Simulation summary

[optB88-vdW] YScAl2N4 in P2/m, -0.5% biaxial strain in the (001) plane: atomic volume = 11 Å^3/atom
[rigid-ion Morse (force field)] TiGe3O8 in C2/m: atomic volume = 10 Å^3/atom